First-principles data

Zr₃O (No. 167) by RPBE//rev-vdW-DF2 (remark: not checked against measurements) -> harmonic-phonon reaction enthalpy for formation from solid Zr and O₂ gas (298 K, 1 bar) -1.286 eV atom⁻¹
PtBr₃ (No. 148) by rev-vdW-DF2 (remark: not checked against measurements) -> harmonic-phonon reaction enthalpy for formation from solid Pt and Br₂ gas (298 K, 1 bar) -0.459 eV atom⁻¹